When Ni2CoSi6 (P-3m1) (strained +2.25% in shear between [1-100] and [0001]) is calculated with GFN1-xTB (tight binding), the energy relative to the unstrained cell is 0.304 meV/atom and the shear stress is 0.310 GPa.

When InSc6N7 (R-3m) is calculated with PET-MAD-S 1.6 (machine-learned potential), the formation energy is -1.90 eV/atom.

When ZrPtS4 (P2/m) (+1.5% uniaxial strain along [010]) is calculated with HSE03, the computed smallest direct gap is 1.505 eV.

We ran vdW-DF-C09 on GaAl3N2As2 (Fmm2) (strained +4.5% in shear between [001] and [010]) and found that its density of states within about 0.2 eV of the Fermi level is 0.159 states/eV per atom.